Computed values

r2SCAN+rVV10 run on a 2-atom Al cluster on bare rutile TiO2(110), lowest flat-lying form (remark: an atom lies within the surface; the lowest form lies wholly beneath the top layer; depends on the slab's thickness) finished: shortest Al-Al distance in the cluster = 2.97 angstrom, shortest distance to a surface O atom = 1.79 angstrom, sum of the Bader charges of the cluster atoms = 5.15 e, cluster-projected net spin moment, Hirshfeld scheme = 0.0 Bohr magnetons, cluster/support interaction energy with the isolated cluster kept at its adsorbed geometry (positive for attraction) = 8.45 eV
G0W0@ωB97X-D3(BJ)//ωB97X-D3(BJ) run on gaseous GaMe(NCO), name: (isocyanato)(methyl)gallium (remark: not checked against measurements) finished: EB of occupied level 1 (numbered from the HOMO, degenerate levels grouped) = 8.1 eV, EB of occupied level 2 (numbered from the HOMO, degenerate levels grouped) = 10.9 eV, EB of occupied level 3 (numbered from the HOMO, degenerate levels grouped) = 11.3 eV, EB of occupied level 4 (numbered from the HOMO, degenerate levels grouped) = 11.7 eV, EB of occupied level 5 (numbered from the HOMO, degenerate levels grouped) = 12.5 eV, EB of occupied level 6 (numbered from the HOMO, degenerate levels grouped) = 14.7 eV
TASK run on near-interface H_i at the GaAs(001)/pseudomorphic Al0.25Ga0.75As interface, GaAs side of interface 1 at 0.1 Å, 1 As + 1 Ga bonded (q = +1) and 1 Ga bonded (q = -1) (remark: one site in one model; the same calculation in HSE06 missed its lab check) finished: effective U for charge state 0 = -0.84 eV
rev-vdW-DF2 on r2SCAN+rVV10 geometries run on amorphous SiO2 with one OH group to six Si (modelled as Si36O75H6), reaction Si-O + H2S → Si-SH + H-O of one molecule with one Si-O bond, at one 1.61 Å bond picked for a low product, with the attacked Si bonded to 4 O, and the leaving O to 2 Si at an angle of 141° to the bond (remark: not checked against measurements; the glass is a bond-switching model) finished: ΔE(free molecule + empty glass → pre-reaction complex) = -0.21 eV
LAK on r2SCAN geometries run on low-density a-InGaZnO4 model with ρ = 5.53 g·cm⁻³, O atom (neighbours Ga at 1.82 Å (which has 4 O), Ga at 1.82 Å (3 O), In at 2.16 Å (6 O); 3.1 Å from the defect) at an O vacancy with one H 2.3 Å away (charge 0; as H on metal; the missing O was bonded to 1 Ga and 2 Zn; the metals nearest to the vacant site are Ga at 1.6 Å, Zn at 2.0 Å, Zn at 2.7 Å, Ga at 3.0 Å and Ga at 3.7 Å) (remark: not checked against measurements; a learned potential made the glass; the structure isn't a minimum in HSE06; it may ionize in a larger cell; this form is never the stable one in HSE06) finished: isotropic ¹⁷O hyperfine constant a_iso = -51.2 MHz, smallest-magnitude ¹⁷O A-tensor principal component = -43.8 MHz, intermediate-magnitude principal value of the ¹⁷O hyperfine tensor = -43.9 MHz, ¹⁷O HFC tensor principal value of greatest magnitude = -66.0 MHz
r²SCAN run on NbC (Fm-3m), N_i diffusion, at the top of the highest barrier on the 3D diffusion pathway, 4 C and 4 Nb neighboring N finished: minimum N-C distance = 1.93 angstrom, minimum N-Nb distance = 2.02 angstrom, shortest distance from N to any C site of the undistorted host lattice = 1.71 angstrom, jump length of N = 0.91 angstrom
rev-vdW-DF2//r2SCAN+rVV10 run on a-Si3N4 with 4.3 NH2/nm² and 4.3 NH/nm², etch step (*N)3SiF + HCl(g) → (*N)2SiClF + *NH (HCl breaking the Si-N back bond), Si site with initial bond lengths Si-F 1.61 Å and Si-N 1.74, 1.74, 1.75 Å, breaking the 1.74 Å bond, 1.16 nm² cell (remark: r2SCAN+rVV10 missed its lab check on barriers; a higher saddle may lie on the way; its edge-sharing tetrahedra may be unusually reactive; one patch of a glass that a learned potential made; one site of one small amorphous model; the saddle covers only a later part of the step; the surface is metastable, as it has a lower form) finished: E(TS) − E(separated reactants) = 1.18 eV
HSE06 run on cubic Y2O3 (Ia-3), yttrium-site germanium adjacent to hydrogen at an interstitial site, charge +1, spin 1/2, on the Y site with 6 O at a mean 2.28 Å, about C1 symmetry, nucleus: O with 1 Ge at 1.85 Å and 3 Y at 2.33 to 2.54 Å, 1.85 Å from the atom with the most spin (remark: this charge is never the stable one) finished: local p-channel spin population (PAW-sphere projection) = 0.099 electrons
TASK on r2SCAN geometries run on P-4m2 GaAlAs2 doped with 1.4×10²¹ cm⁻³ Se (6.25% of the As sites), ordered alloy, neutral dopants in a periodic supercell, undoped r2SCAN lattice parameters, without SOC (remark: not checked against measurements) finished: n/ND = 1
ωB97M-V/SMD//B3LYP-D4 with 12 explicit outer waters and a learned potential's vibrations run on aqueous conversion of [Cd(C6H5O7)(OH)(H2O)2]²⁻ (octahedral, singlet, ligand bound by 1 alcohol OH and 2 carboxyl O, protonated at coordinated alcohol O) to [Cd(C6H5O7)(OH)(H2O)3]²⁻ (octahedral, singlet, ligand bound by 1 alcohol OH and 1 carboxyl O, protonated at coordinated alcohol O), balanced by liquid water; ligand, in any protonation state: citrate (remark: not checked against measurements; unsure by about 10 kJ/mol) finished: ΔG°(25 °C) = 22.0 kJ mol⁻¹
r²SCAN run on GaAs (F-43m) with Y on 1.56% of the Ga sites (3.4×10²⁰ cm⁻³), periodic array of neutral dopants, at the undoped r2SCAN lattice, no spin-orbit coupling (remark: not checked against measurements) finished: number of free carriers each dopant contributes to the host bands = 0.00
HSE06 run on rutile GeO2, germanium-site osmium, charge +1, spin 3/2, about D2h symmetry, nucleus: Ge with 6 O at 1.85 to 1.90 Å, 3.47 Å from the atom with the most spin, mean of 4 alike (remark: the ground state is unsure) finished: CQ(⁷³Ge) = 15.6 MHz, EFG asymmetry parameter η = 0.38, ∫(ρ↑ − ρ↓) dV over the atom's Voronoi cell = 0.003 electrons, atomic s spin population ρs (PAW sphere) = 0.001 electrons, local p-channel spin population (PAW-sphere projection) = 0.001 electrons, d-projected spin magnetization within the atom's PAW sphere = 0.001 electrons
r2SCAN on HSE06 geometries run on monoclinic HfO2 (P21/c), W on Hf's site next to a vacancy of O, charge 0, spin 1, on the O site with 4 Hf at a mean 2.20 Å, about C1 symmetry finished: total spin-up minus spin-down population of the Hf atoms = 0.03 electrons, total spin-up minus spin-down population of the O atoms = 0.42 electrons, total spin-up minus spin-down population of the W atoms = 1.55 electrons
RPBE on r2SCAN+rVV10 geometries run on orthorhombic (Pca2_1) Hf0.5Zr0.5O2(001) ferroelectric capacitor with Mo(110) electrodes at zero bias, 8 cation planes thick, ordered alloy, bcc Mo strained to fit the film, abrupt single-domain model, polarization counted from cubic fluorite, with Mo in place of all the outermost cations and 1 O added for each outermost cation at its top interface, at the bottom electrode (remark: the same calculation in r2SCAN+rVV10 missed its lab check; sensitive to spin; includes any change in the interface's bonding) finished: ferroelectric modulation of the electron barrier height (polarisation away from minus towards the electrode) = 0.22 eV
DLPNO-CCSD(T)/CBS//B3LYP-D4 plus ωB97M-V/SMD solvation run on the aqueous cleavage of the Al-P bond of AlCl2(H2O)-PH2 (a cluster model of AlP) by OH⁻, 3 further explicit waters, etchant at 1 mol/L, hydrolysis (remark: this method missed its lab check; includes the metal's uptake of water; the metal may hold too few waters) finished: Gibbs free energy of the reactant complex relative to the separated reactants at 25 °C = -80.5 kJ mol⁻¹, ΔGTS (relative to separated reactants, Al-P breaking, H transfer, T = 25 °C) = -28.9 kJ mol⁻¹, relative free energy of the product complex (PC) at 25 °C, with the sum of the isolated reactants set to zero = -158.1 kJ mol⁻¹
RPBE run on TiAl (P4/mmm), L10 structure, in shear on (111) along [1-10], other stresses relaxed finished: shear stress based on instantaneous area at a shear strain γ of 21% = 7.10 GPa, shear stress based on instantaneous area at a shear strain γ of 22.8% = 6.96 GPa, shear stress based on instantaneous area at a shear strain γ of 24.5% = 6.46 GPa